HF/trifluoroacetic acid at 210 °C and 10000 Pa was studied in PBE-D3 (remark: the pressure is the additive's, beside 1,000 Pa of HF), where its ratio of additive-assisted to total nitride etch rate equals 0.98, its transition state energy on oxide with the additive equals 0.03 eV, its log10 etch rate (nitride, nm/min) equals 1.12 and its log10 of the selectivity toward nitride equals 5.29.
HF with O=C(O)C(F)Cl at 250 °C and 5000 Pa was studied in B3LYP-D3(BJ) saddle energies with OrbMol vibrations in Eyring rates (remark: the pressure is the additive's, beside 1,000 Pa of HF), where its ratio of additive-assisted to total nitride etch rate equals 0.90, its log10 etch rate (nitride, nm/min) equals -1.89 and its log10 of the selectivity toward nitride equals 3.80.
Within B3LYP-D3(BJ) saddle energies with OrbMol vibrations in Eyring rates, HF with O=C(O)C(F)F, 275 °C, 15000 Pa (remark: the pressure is the additive's, beside 1,000 Pa of HF) is found to have a ratio of additive-assisted to total nitride etch rate of 0.92, a log10 etch rate (nitride, nm/min) of -1.58 and a log10 of the selectivity toward nitride of 3.61.
Within PBE-D3, HF + CC(F)(F)C(=O)O (T = 180 °C, P = 10000 Pa) (remark: the pressure is the additive's, beside 1,000 Pa of HF) is found to have a ratio of additive-assisted to total nitride etch rate of 0.91, a transition state energy on oxide with the additive of 0.01 eV, a log10 etch rate (nitride, nm/min) of 0.52 and a log10 of the selectivity toward nitride of 5.25.